{"compound": "TiSi2", "space_group": "Fddd, No. 70", "system": "random substitution of silicon by tin, 11.9 per 100 lattice sites, or 18% of the Si sites", "method": "PBEsol", "typical distance from Sn to the nearest Sn [Å]": 2.98, "typical distance from Sn to the nearest Ti [Å]": 2.66, "typical distance from Sn to the nearest Si [Å]": 2.68, "typical distance from Ti to the nearest Ti [Å]": 3.16, "typical distance from Ti to the nearest Si [Å]": 2.54, "typical distance from Si to the nearest Si [Å]": 2.53}
{"compound": "Mo", "space_group": "Im-3m", "system": "randomly placed Sn atoms on Mo sites, 6.0 per 100 lattice sites", "method": "PBEsol", "typical distance from Sn to the nearest Sn [Å]": 3.30, "typical distance from Sn to the nearest Mo [Å]": 2.75, "typical distance from Mo to the nearest Mo [Å]": 2.65}